DFT results

Calculations on the reaction CH3OH* → CH2OH* + H* on Mo(321) precovered with 9.0 CO per nm² (1.11 nm² cell) with optB88-vdW//rev-vdW-DF2 (remark: the same calculation in rev-vdW-DF2 missed its lab check on clean surfaces' barriers; the layer has a lower arrangement that the search missed; the search may have missed a lower arrangement of the layer) yield an ETS − EIS, with the adsorbed reactant as initial state of 1.48 eV and a difference in gas-referenced transition-state energy between the covered and clean surfaces (covered − clean) of 0.55 eV.
With HSE06 band edges on the r2SCAN+rVV10 line-up, we obtain for a shorted capacitor of wurtzite Al0.67Sc0.33N (0001) on Pt(111) and under Hf-ended HfN(111) (8 cation planes thick, ordered alloy with zigzag chains of the rarer cation, fcc Pt and rock-salt HfN strained to fit the film, abrupt single-domain model, polarized toward the top interface) (remark: this method missed its lab check) an electron SBH at the interface on the tail side of the polarization vector of 1.99 eV, a Φn (P pointing toward the interface) of 0.67 eV, a Φp (P pointing away from the interface) of 1.90 eV and a hole Schottky barrier height with polarization pointing toward the interface of 3.22 eV.
With PBEsol on HSE06 geometries, we obtain for the tin-magnesium pair (Sn_{In}–Mg_{In}) in bixbyite In2O3 in Ia-3 (charge +1, spin 1/2, on the In site with 6 O at a mean 2.18 Å and the In site with 6 O at a mean 2.19 Å, about C1 symmetry, nucleus: Mg with 6 O at 2.09 to 2.24 Å, part of the defect, 2.09 Å from the atom with the most spin) a ²⁵Mg nuclear quadrupole coupling constant of 5.27 MHz and an integrated spin magnetization in the atom's Voronoi volume of -0.005 electrons.
With r2SCAN molecular dynamics, we obtain for the recoil ejection of F from the surface of hydroxylated α-cristobalite SiO2(101) (4.9 OH/nm², as single silanols) with 4.9 HF/nm² added (kick along the outward normal to the F atom, which has no covalent bonds to the surface and lies 1.97 Å below the highest atom, 1.63 nm² cell at 0 K, one trajectory after a recoil of 3.608 eV, the departing fragment being the kicked atoms with any ligands that hung on them, less any that have broken away) (remark: may be off, as the trajectory didn't conserve energy well) a Δz of the departing fragment at 8.79 fs of 0.50 angstrom, a Δz of the departing fragment at 23.79 fs of 1.03 angstrom, a Δz of the departing fragment at 39.16 fs of 1.53 angstrom, a Δz of the departing fragment at 53.6 fs of 2.01 angstrom, a Δz of the departing fragment at 68.94 fs of 2.53 angstrom and a Δz of the departing fragment at 84.17 fs of 3.03 angstrom.
Calculations on SiH2I2 adsorbed on Ni-terminated δ-Ni2Si(100) (axes b < a < c) precovered with 5.7 I per nm² (surface cell area 1.05 nm²) with rev-vdW-DF2 (remark: this method missed its lab check on clean surfaces; an adsorbed state may be short-lived) yield an adsorption energy (negative values indicate binding) of -1.13 eV.
With LAK on r2SCAN geometries, we obtain for an O atom (bonded to 2 Ga; 3.01 Å from the defect) at interstitial H (charge -1; as H on metal; nearest metals Ga at 1.9 Å, In at 1.9 Å, Ga at 3.0 Å, Ga at 3.2 Å and Ga at 3.5 Å) in amorphous InGaO_x (In/Ga = 1/5) (remark: such values missed their lab check; a learned potential made the glass; usually not the lowest form at this charge) a NQCC C_Q for ¹⁷O of 4.79 MHz.
With HSE06 on r2SCAN geometries, we obtain for an In atom (bonded to 5 O; 3.91 Å from the defect) at an O vacancy holding one H (charge +1; as H on metal; the missing O was bonded to 1 In and 3 Zn; nearest metals Zn at 1.8 Å, Zn at 2.0 Å, In at 2.4 Å, Zn at 2.5 Å and Zn at 3.0 Å) in amorphous InZnO_x (In/Zn = 1/3) (remark: such values missed their lab check, which had only other elements; a learned potential made the glass) a ¹¹⁵In quadrupolar coupling constant C_Q of 304 MHz.
Calculations on Al on Mg's site next to Ga on Mg's site in MgO in Fm-3m (in its lowest form at each charge) with HSE06 (remark: not checked against measurements) yield a relaxation volume in charge state 0 of 9.9 Å³, a minimum dE_f/dε over defect orientations for biaxial tensile strain in the (001) plane, charge state 0 of -145 meV/%, a largest (most positive or least negative) strain derivative of the formation energy among defect orientations, (001) biaxial tension, q = 0 of -139 meV/%, a rate of change of the formation energy with uniaxial-stress tensile strain along [110], q = 0, lowest value over orientations of -98 meV/% and a strain sensitivity of the defect formation energy under [110] uniaxial tensile stress, signed maximum over orientations (q = 0) of -40 meV/%.
Calculations on a gallium dopant on a molybdenum site (Ga_{Mo}) in MoC in P-6m2 (rich limits from the elemental reference phases or the onset of spontaneous vacancy formation, neglecting secondary compound phases) with RPBE on r2SCAN geometries (remark: not checked against measurements) yield a heat of solution of bulk gallium at the Mo-rich limit of 4.11 eV and a heat of solution of bulk gallium at the C-rich limit of 3.75 eV.
Calculations on subsurface Cl interstitial in TiN(100) (Cl in its lowest-energy position at 2.15–4.3 Å depth, 1.4 atoms nm⁻²) with r2SCAN+rVV10 on rescaled rev-vdW-DF2 geometries (remark: the same calculation in rev-vdW-DF2 missed its lab check on pure metals) yield an absorption energy E_abs of Cl referenced to HCl(g) − 1/2 H2(g) (negative when exothermic) of 10.63 eV and an energy relative to adsorbed Cl of 12.46 eV.
Calculations on the gas-phase dissociative ionization e⁻ + SiMe(NMe2)2 → SiMe(NMe2) + NMe2⁺ (rearranged) + 2 e⁻ with B2GP-PLYP-D3(BJ)//ωB97X-D3(BJ) (remark: not checked against measurements) yield a thermochemical reaction threshold ΔE(0 K) of 8.00 eV.
Calculations on an N atom (bonded to 2 C and Ta; one of 3 alike) of intact adsorbed Ta(NMe2)5 on ZrO2(-111) (monoclinic, clean surface) (0.75 nm⁻² coverage) with r2SCAN ΔSCF on r2SCAN+rVV10 geometries (remark: not checked against measurements; partly dissociated, with a bond stretched by over 18%) yield a core-level N 1s binding-energy shift relative to N bonded to 2 C and Ta in gaseous Ta(NMe2)5, a mean over 5 such atoms of 0.24 eV, an initial-state effect on the N 1s CLBE shift, referenced to N bonded to 2 C and Ta in Ta(NMe2)5 vapor, mean over 5 such atoms of 1.27 eV and a core-hole screening contribution to the nitrogen 1s shift relative to N bonded to 2 C and Ta in gaseous Ta(NMe2)5, mean of 5 such atoms of -1.03 eV.
With HSE06 (partly with r2SCAN force constants) + T-matrix, we obtain for a fluorine dopant on an oxygen site (F_{O}) in zincite (ZnO) (net charge +1 e) (remark: not checked against measurements; the defect's scattering is probably a little low; a charged defect's resonance can depend on the cell's size) a lowest phonon scattering resonance frequency (sharp or broad) from phase-shift analysis of 2.9 THz.
With rev-vdW-DF2, we obtain for the band of the bend of OH bonded to Hf and Si (mixed with the rock of CH3 bonded to N; the lower in wavenumber of 2 such; one mode per cell) at the reacting site after the step O-H* + Hf(NMe2)4 → O-Hf(NMe2)3* + HNMe2 on fully OH-covered Si-face 4H-SiC(0001) surface (one OH on each surface Si) (cell area 1.0 nm²) (remark: not checked against measurements; an idealized termination; the product may have lower forms) an IR intensity per cell with the field normal to the surface of 27 km/mol.
With HSE06, we obtain for a manganese dopant on a hafnium site (Mn_{Hf}) in HfZrO4 in Pc (polar orthorhombic phase, Hf and Zr in alternate (001) planes, charge 0, spin 3/2, about C1 symmetry, nucleus: Zr with 7 O at 2.03 to 2.31 Å, 3.38 Å from the atom with the most spin) (remark: hardly checked against measurements for such a metal; the isotropic part is numerically unsure by about 3 MHz; the isotropic part lacks core polarization) a ⁹¹Zr isotropic hyperfine coupling constant of -2.82 MHz.
Calculations on a single V atom adsorbed on Zn(0001) with r2SCAN+rVV10 yield a minimum adatom–Zn distance in the ground-state adsorption geometry of 2.39 angstrom, a vertical distance above the outermost atom of the clean surface, at the minimum-energy site of 1.65 angstrom, a Bader charge in the ground-state adsorption site of 0.59 e and an absolute value of the Hirshfeld-projected spin moment on the adatom, most stable site of 3.52 μ_B.
With r²SCAN, we obtain for a nickel dopant on a zinc site (Ni_{Zn}) in zinc-blende ZnTe (total magnetic moment 2 μB for q = 0 and 1 μB for q = -1) (remark: such values missed their lab check) an E(q = 0, Req of q = -1) − E(q = 0, Req of q = 0) of 0.14 eV, an electron–phonon coupling strength (Huang–Rhys factor) in charge state 0, from the geometry of charge state -1 of 12, an effective mode energy in charge state 0, one-dimensional 0/-1 configuration coordinate of 11 meV, an E(q = -1, Req of q = 0) − E(q = -1, Req of q = -1) of 0.14 eV, an electron–phonon coupling strength (Huang–Rhys factor) in charge state -1, from the geometry of charge state 0 of 11 and an effective mode energy in charge state -1, one-dimensional 0/-1 configuration coordinate of 11 meV.
With transition-state theory with Eckart tunneling on ωB97M-V//ωB97X-D3(BJ), we obtain for the gas-phase addition OsO4 + N2H4 → OsO3(NH2NH)(OH) (remark: not checked against measurements; part of the path wasn't followed, so the barrier may be higher; may be far slower at low pressure) a base-10 logarithm of the limiting high-pressure rate constant k∞ in cm³ molecule⁻¹ s⁻¹ at 100 °C of -28.7, a base-10 logarithm of the limiting high-pressure rate constant k∞ in cm³ molecule⁻¹ s⁻¹ at 200 °C of -25.6, a base-10 logarithm of the limiting high-pressure rate constant k∞ in cm³ molecule⁻¹ s⁻¹ at 300 °C of -23.4 and a base-10 logarithm of the limiting high-pressure rate constant k∞ in cm³ molecule⁻¹ s⁻¹ at 400 °C of -21.9.
With r2SCAN on HSE06 geometries, we obtain for the phosphorus-boron pair (P_{Si}–B_{Si}) in HfSiO4 in I4_1/amd (charge -1, spin 1/2, about C1 symmetry, nucleus: O with 1 P at 1.60 Å and 2 Hf at 2.21 to 2.28 Å, 1.6 Å from the atom with the most spin) (remark: this charge is never the stable one; in a test radical the isotropic part was over 25% off the all-electron value) a ¹⁷O isotropic hyperfine coupling constant of -16.9 MHz and an anisotropic ¹⁷O hyperfine coupling constant b (A∥ = a + 2b) of -3.65 MHz.
Calculations on the band of the bend of CH bonded to two C and Ru (mixed with the C-C stretch of CH bonded to two C and Ru; the 2nd highest in wavenumber of 7 such; 2 modes per cell) at the reacting site after the step RuCp2 → Ru(C5H5)* + C5H5* on Ru(0001), with a quarter layer of O in hcp hollows (2×2) (1.0 nm² cell) with r2SCAN+rVV10 (remark: not checked against measurements; the product may have lower forms) yield an IR intensity per cell with the field normal to the surface of 0.0 km/mol.
With optB88-vdW//rev-vdW-DF2, we obtain for IrCl(CO)* → IrCl* + CO* on I-precovered (4.9 nm⁻²) Al/Ir-terminated IrAl(110) (surface cell area 1.02 nm²) (remark: this method puts whole depositions too far uphill) a reaction energy with each species adsorbed separately of -0.29 eV.
With PBEsol ΔSCF on r2SCAN+rVV10 geometries, we obtain for an N atom (bonded to 2 C and Hf, and to Ta of the surface; N-C 1.47 Å, N-Hf 2.29 Å, N-surface Ta 2.30 Å; one of 2 alike) of intact adsorbed Hf(NMe2)4 on distorted form of the adsorbate-free c-TaN(100) surface (0.65 nm⁻² coverage) (remark: not checked against measurements; the thin slab distorts; the surface is metastable, as it has a lower form; the slab is probably too thin, so it may be 0.4 eV off; the hole is probably overscreened in this small cell) a work-function-corrected N 1s BE shift (adsorbate-free surface Φ added) relative to N bonded to 2 C and Hf in gas-phase TDMAHf of -0.37 eV.
With ωB97X-D3(BJ), we obtain for the transition state of the gas-phase oxidative addition Ir(C2H4)Cp + CH4 → IrH(C2H4)(CH3)Cp (singlet pathway, elementary step 2 of 2) a magnitude of the imaginary wavenumber of 563 cm-1 and a Hirshfeld partial charge summed over the first reactant's atoms of -0.04 e.
With r²SCAN, we obtain for the oxygen-hydrogen pair (O_{i}–H_{i}) in zinc-blende SiGe in F-43m (ordered alloy, total magnetic moment 0 μB for q = +1 and 1 μB for q = 0, metastable configuration for q = 0) (remark: one charge is never the lowest (negative U); one charge would lose its carrier to a band; depends on the cell's size; such energies were too low in their lab check) a photon energy of vertical emission on hole capture at charge 0, if radiative of 0.77 eV.
Calculations on a Zn atom (bonded to 4 O; 2.33 Å from the defect) at an O vacancy with one H 3.4 Å away (charge -1; as H on metal; the missing O was bonded to 1 In, 1 Ga and 2 Zn; the metals nearest to the vacant site are In at 1.4 Å, In at 2.1 Å, In at 2.1 Å, Zn at 3.0 Å and Ga at 3.4 Å) in amorphous In-Ga-Zn oxide (In:Ga:Zn = 4:2:3) with HSE06 on r2SCAN geometries (remark: such values missed their lab check; a learned potential made the glass; metals trap two of the electrons, and in HSE06 such forms are almost never as stable as charge +1) yield a C_Q (e²qQ/h) of ⁶⁷Zn of 32.1 MHz.
Calculations on the gas-phase dissociative ionization e⁻ + Co(CO)(NO)(NMe3) → Co(CO)(NMe3) + NO⁺ + 2 e⁻ with B2GP-PLYP-D3(BJ)//ωB97X-D3(BJ) (remark: not checked against measurements; spin-contaminated; an electronic state is unsure) yield a thermochemical reaction threshold ΔE(0 K) of 10.86 eV.
Calculations on Co(CH2CCH2)(CO)* → Co(CO)* + CH2CCH2* on Co(0001) with harmonic transition-state theory on rev-vdW-DF2 (remark: this method missed its lab check on barriers; the saddle has no imaginary mode on a rigid slab) yield a log10 of the rate constant of the forward reaction in s⁻¹ at 200 °C of 5.9, a log10 of the rate constant of the forward reaction in s⁻¹ at 300 °C of 7.2 and a log10 of the rate constant of the forward reaction in s⁻¹ at 400 °C of 8.2.
With r²SCAN, we obtain for a Zn atom (bonded to 4 O; 3.96 Å from the defect) at interstitial H (charge +1; as a hydroxyl; nearest metals Zn at 2.3 Å, Zn at 2.4 Å, Zn at 2.5 Å, Zn at 2.5 Å and Zn at 2.8 Å) in amorphous In-Zn oxide (In:Zn = 1:5) (remark: such values missed their lab check; a learned potential made the glass) a C_Q (e²qQ/h) of ⁶⁷Zn of 23.0 MHz and an electric field gradient asymmetry parameter of 0.14.
With r²SCAN, we obtain for MgF2 in P42/mnm (rutile-type structure, in tension along [001], other stresses relaxed) (remark: past the first instability in r2SCAN) a lowest normal-mode frequency of a small supercell at tensile strain ε = 20% (centre-of-mass translations omitted, negative for an unstable mode) of -1.74 THz, a lowest normal-mode frequency of a small supercell at tensile strain ε = 22.5% (centre-of-mass translations omitted, negative for an unstable mode) of -3.28 THz and a lowest normal-mode frequency of a small supercell at tensile strain ε = 25% (centre-of-mass translations omitted, negative for an unstable mode) of -4.70 THz.
Calculations on Si_C near the SiO2/4H-SiC polar-face interfaces (model 3) (0.5 Å into 4H-SiC from interface 2 (C face, (000-1), 4H-SiC/SiO2), site bonded to 4 Si) with TASK (remark: one site in one model; one charge is only metastable; includes a wider rearrangement of the stack; not converged with the cell's size; the same calculation in HSE06 missed its lab check) yield an Et − Ev (+2/+1), 4H-SiC of -1.14 eV.
Calculations on the band of the bend of OH bonded to Mo (one mode per cell) at the reacting site after the step O-MoCl4* + H2O → O-MoCl3(OH)* + HCl (earlier: MoCl5 binds at O-H and loses Cl as HCl) on hydroxylated α-Al2O3(0001), with 15.3 bridging OH per nm² (1.4 nm² cell) with rev-vdW-DF2 (remark: such values missed their lab check in r2SCAN+rVV10; the product may have lower forms) yield a harmonic wavenumber of 871 cm-1.
Calculations on the ligand transfer F* + Zn(CH3)2 → CH3* + ZnF(CH3), which hands CH3 to a top La atom (originally bonded to 9 F) on LaF3(0001) slab (1.33 nm² surface cell) with RPBE//r2SCAN+rVV10 (remark: not checked against measurements; the ligand ends on another atom) yield a reaction energy at infinite separation of both reactants and products of 1.96 eV and an energy change on desorption of the gaseous product of 0.21 eV.